Q: What does B3LYP give for GaP (F4̄3m) (at the lattice parameters of InP)?
A: The computed Eg is 0.69 eV.
As measured, unstrained GaP (phase not stated) has a band gap of 2.26 eV (near room temperature).

Q: What does DFT-PBEsol give for SrHfP₂ (R3̄m) (at p = 1 GPa)?
A: The computed Eg is 0.00 eV.

Task: estimate the WC result for MgAgAs-type TiPtGe (ε_biax = -0.8% in the (001) plane).
Answer: computed Eg 0.87 eV

Task: estimate the DFT-r2SCAN result for K₂TiF₆ (P3̄m1).
Answer: computed Eg 5.47 eV

Task: estimate the HSE06@PBE result for β-Si₃N₄ (P6₃/m).
Answer: computed Eg 5.80 eV
As measured, Si3N4 (c (cubic), Fd-3m) has a band gap of 4.8 eV.

Task: estimate the DFT-PBE result for TiTaRuCu (F4̄3m) (ε_biax = -2.4% in the (001) plane).
Answer: computed Eg 0.00 eV

Task: estimate the LAK result for NaLiTa₂O₆ (R32).
Answer: computed Eg 3.65 eV

Q: What does HSE06@PBE give for rutile-type CaBr2 (P42/mnm)?
A: The computed Eg is 5.69 eV.

Q: What does DFT-PBE give for ZnZrH₆ (R3̄m)?
A: The computed Eg is 0.00 eV.

Task: estimate the HSE06@PBE result for ZnS2 (Pa-3).
Answer: computed Eg 2.47 eV
In the lab, it shows a band gap of 2.7 eV.

Q: What does DFT (LDA) give for beta-P₄S₅?
A: The computed Eg is 2.07 eV.

Q: What does DFT-HSE06 give for CuZnSn2O6 (R3) (at 8 GPa)?
A: The computed Eg is 0.00 eV.

Q: What does DFT-PBE give for Fe2Co7Pd (P3m1)?
A: The computed Eg is 0.00 eV.

Task: estimate the HSE06@PBE result for NaLi₂F₃ (P2/m) (ε_biax = +0.5% in the (010) plane).
Answer: computed Eg 9.78 eV

Task: estimate the PBE+D3 result for AuAg (Fd3̄m).
Answer: computed Eg 0.00 eV

Q: What does optB88-vdW give for Nb₅Ti₃N₈ (P2/m) (-3% uniaxial deformation along [010])?
A: The computed Eg is 0.00 eV.